Computed values

compound	space group	case	method	remark	relative energy (above r2SCAN's most stable site, which has I next to 6 Ni and 6 Al, host Al displaced off the lattice sites; without zero-point energy) [eV]
Al3Ni2	#164	iodine at an interstitial site, another low site, I takes a site of Al and pushes that atom out, I next to 5 Ni and 6 Al, host Al displaced off the lattice sites, 0.28 Å from the nearest ideal Al site	RPBE on rescaled r2SCAN geometries	not checked against measurements; the lowest interstitial has a host atom off its site, which may take a high barrier to reach	0.08